nitrogen-on-oxygen substitutional defect in InGaZnO4 (amorphous, low density, 5.53 g/cm³), O site originally coordinated by Zn (1.96 Å) and two In (2.05 and 2.07 Å) / HISS (remark: a learned potential made the glass; not checked against measurements, and a related check on crystals missed; a single hole may be bound too weakly; one site in one model; includes a lasting rearrangement of the glass) / effective two-electron correlation energy (U_eff) 1.27 eV
bare Mo(110), O atom (in C5MoO5; bonded to C; one of 2 alike) of the adsorbed product of the step Mo(CO)6 → Mo(CO)5* + CO*, coverage 0.89 per nm² / r2SCAN ΔSCF on r2SCAN+rVV10 geometries (remark: its lab check passed, but had no case like this; the product may have lower forms) / O 1s binding energy (referenced to the Fermi level, calibrated to one measured line) 532.42 eV
oxygen diffusion along the (10-12)[1-210] symmetric tilt grain boundary in hexagonal close-packed ruthenium / GGA-PBEsol (remark: the same calculation in r2SCAN missed its lab check) / segregation energy from the energetically most favorable site in bulk ruthenium (negative if exothermic) -1.33 eV
zinc-blende-type GaN alloyed with Zn and Ti at cation fractions of 4.17% and 4.17%, respectively, cell and ions relaxed to zero stress, single Ga44Zn2Ti2N48 SQS cell / r2SCAN+rVV10 (remark: the same calculation in HSE06 missed its lab check) / calculated electronic band gap (counting any defect levels) 1.7 eV
amorphous Al2O3 on single-layer WSe2, Al atom (bonded to 5 O at 1.84 to 2.03 Å; 5.8 Å into the amorphous Al2O3 from the interface) in a stack / HSE06 ΔSCF on HSE06+D3(BJ) geometries (remark: atoms' shifts narrowly missed their lab check; one small model of the interface; the frozen core made Al's shifts 12% off in test molecules) / Al 2p BE shift (reference: mean peak position inside the amorphous Al2O3 film) 0.45 eV
gas-phase reaction Hf(NMe2) → Hf + NMe2 / a collision-limit estimate on ωB97M-V//PBE0-D3(BJ) (remark: not checked against measurements; spin-orbit coupling is treated only roughly) / log10 of the upper limit to the high-pressure-limit rate constant (s⁻¹) at 200 °C -20.4 / log10 of the upper limit to the high-pressure-limit rate constant (s⁻¹) at 300 °C -14.0 / log10 of the upper limit to the high-pressure-limit rate constant (s⁻¹) at 400 °C -9.4
RuCp2 adsorbed on Si(100)-(2×1), with one NH2 and one H on each dimer, and every NH2 on the same side of the row, molecularly adsorbed at 0.85 per nm² / r2SCAN+rVV10 (remark: not checked against measurements) / ΔE_ads (negative means binding) -0.66 eV
LuOsB2 [Pnma], r2SCAN structure, axes b < a < c / GGA-PBEsol / ρ₀λ product along a (constant mean free path approximation) 25.7 ×10⁻¹⁶ Ω m² / (ρ₀λ)_b, constant mean free path 31.1 ×10⁻¹⁶ Ω m² / ρ₀λ product along c (constant mean free path approximation) 33.4 ×10⁻¹⁶ Ω m² / resistivity scaling figure of merit ρλ (constant-λ approximation, from orientation-averaged σ) 29.7 ×10⁻¹⁶ Ω m²
slab model of the tetragonal Hf0.5Zr0.5O2 (110) surface (P42/nmc, free-standing, 6 cation layers), indices defined for lattice constants 3.6, 3.6, 5.2 Å, hafnium and zirconium occupying alternate planes, double-sided adsorption with 2 HF per side in a 26 Å² cell / LDA on r2SCAN+rVV10 geometries (remark: not checked against measurements; it may have no barrier to the lower form; sensitive to the arrangement of H; only metastable) / absolute electrostatic potential energy difference between the vacuum regions on either side of the slab 0.00 eV
Hf0.5Zr0.5O2:Gd,Sc (antipolar Pbca, Gd = 6.25% of cations, Sc = 6.25% of cations, compensating V_O = 3.12% of O sites), cell and ions relaxed to zero stress, single Hf14Zr14Gd2Sc2O62 SQS cell / LDA (remark: not checked against measurements; the polar phase is strongly distorted) / total energy difference with respect to the polar Pca2_1 polymorph 2.2 meV per formula unit
NiCl2(10-14) slab, reaction NiBr* + Cl* → Ni vacancy + NiClBr(g) at a top Ni atom (originally bonded to 5 Cl), in-plane supercell area: 1.44 nm2 / RPBE//r2SCAN+rVV10 (remark: not checked against measurements) / energy required for desorption of the etch product 1.31 eV
otherwise H-covered Ge(110), reaction Br* + H* → HBr(g) (recombinative desorption) at two bonded surface atoms (Ge-Br and Sn-H), 1.36 nm² cell / rev-vdW-DF2//r2SCAN+rVV10 (remark: r2SCAN+rVV10 missed its lab check on barriers) / activation energy 1.40 eV / backward barrier from the adsorbed products 0.23 eV / effective energy barrier including the desorption step (largest climb from any state to any later state) 1.41 eV
Σ3 (112)[1-10] symmetric tilt grain boundary in rock-salt ZrN / r²SCAN (remark: not checked against measurements) / reversible work of separation into plain, relaxed crystal faces 2.94 J m⁻² / work of separation of the perfect crystal along the grain boundary planes 5.15 J m⁻²
gas-phase reaction AsH3 → AsH2 + H / r2SCAN-D4//PBE0-D3(BJ) / DH_298 (bond dissociation enthalpy) 303.2 kJ mol⁻¹
aqueous cleavage of the Si-O bond of Si(CH2SiH3)(OH)2-OSiH3 (a cluster model of a low-k film or a silane's monolayer) by acid hydrolysis with H3O⁺, 3 extra explicit H2O, [etchant] = 1 M, associative pathway / B3LYP-D4/C-PCM (remark: this method missed its lab check; probably too high, as the hydronium must stay beside the bond) / Gibbs free energy increase at 25 °C between the two points that define the ωB97M-V barrier 109.0 kJ mol⁻¹
H-covered GaN(0001), strained by −3.0% in its plane, reaction H* + H* → H2(g) (recombinative desorption) at two neighbouring top atoms (Ga-H and Ga-H), H-covered to 0.75 monolayer, 0.99 nm² periodic surface cell / r2SCAN+rVV10 (remark: not checked against measurements) / reaction energy including product desorption 2.42 eV / ΔE_rxn (adsorbed products, before desorption) 2.20 eV / E_des (product) 0.22 eV
[Pb(H2O)6]²⁺ + C2H6O7P2²⁻ = [Pb(C2H6O7P2)(H2O)3] + 3 H2O (aqueous), ligand, in any protonation state: 1-hydroxyethane-1,1-diphosphonate / r2SCAN-D4/SMD//B3LYP-D4 with 12 explicit outer waters (remark: the same calculation in ωB97M-V/SMD missed its lab check; the method's mean absolute error on like measurements is 1.9 log units) / base-10 logarithm of the binding constant K at 25 °C 6.3
Al/Co-terminated CoAl(110) with adsorbed CH2N / RPBE//rev-vdW-DF2 (remark: the same calculation in rev-vdW-DF2 missed its lab check) / energy of formation from CH4(g), NH3(g) and H2(g) 1.38 eV
the reaction AlH(CH3)2Cl* + TiCl3* → Ti(CH3)Cl3* + AlH(CH3)Cl* on Al-terminated γ-TiAl(110) / optB88-vdW//rev-vdW-DF2 (remark: this method puts whole depositions too far uphill; a bond is so stretched that an adsorbate may be little more than its pieces) / ΔrE for separately adsorbed species -0.48 eV
HF2⁻ pathway for Si–N cleavage of the SiO_xN_y model cluster Si(OSiH3)3-NHSiH3 in water, 3 extra explicit H2O, [etchant] = 1 M, associative pathway / ωB97M-V/C-PCM//B3LYP-D4 (remark: this method missed its lab check) / relative Gibbs energy of the post-reaction complex (25 °C, separated reactants as zero) -15.6 kJ mol⁻¹
aqueous half-reaction [Co(NH3)(H2O)5]³⁺ + e⁻ ⇌ [Co(NH3)(H2O)5]²⁺ / PBE0-D3(BJ)/SMD//B3LYP-D4 with no outer waters and a literature proton hydration energy (remark: the same calculation in ωB97M-V/SMD missed its lab check; the method's mean absolute error on like measurements is 0.38 V) / standard reduction potential E° versus the standard hydrogen electrode 2.50 V
gaseous AlH3(C2H4), name: (ethylene)trihydridoaluminium / CCSD(T)//ωB97X-D3(BJ) (remark: not checked against measurements) / vertical IE 10.60 eV / adiabatic ionization energy (rearranged cation) 7.77 eV / AEA 0.71 eV / vertical detachment energy of the anion 1.96 eV
α-cristobalite SiO2(101) with 4.9 single silanols per nm², Si atom (in Cl4HOSi2; bonded to O, Cl and Si, and to O of the surface) of the adsorbed product of the step O-Si(SiCl3)Cl2* + H2O → O-Si(SiCl3)Cl(OH)* + HCl (earlier: Si2Cl6 binds at O-H and loses Cl as HCl; SiCl3 = trichlorosilyl), coverage 0.61 per nm² / r2SCAN+rVV10 (remark: the product may have lower forms) / Si-O bond distance 1.62 Å / Si-Cl bond distance 2.04 Å / bond length d(Si-Si) 2.33 Å / r(Si_ads–O_surf) 1.61 Å / vertical position with respect to the top non-H surface atom prior to adsorption 1.4 Å
TiO2 in its rutile form, I212121 phase, (001) film, biaxial strain of 0% / GGA-PBEsol (remark: not checked against measurements; its symmetry isn't settled) / minimum Γ-point optical phonon wavenumber (24-atom cell, without LO/TO splitting) 8 cm⁻¹ / highest Γ-point optical phonon frequency (24-atom cell, without LO-TO splitting) 795 cm⁻¹